DFT results

Task: estimate the PBEsol+SOC result for a (100)-oriented GdZnAsO surface [P4/nmm] (thickness t = 5.9 Å).
Answer: ionization energy 3.53 eV